formula	functional	smallest bond length between C of the adsorbate and Co of the surface [angstrom]	smallest bond length between N of the adsorbate and Co of the surface [angstrom]	longest C-N bond length in the adsorbate [angstrom]	d_C–H of the adsorbed species [angstrom]
CHNC on the (0001) surface of cobalt	rev-vdW-DF2	1.85	2.10	1.39	1.11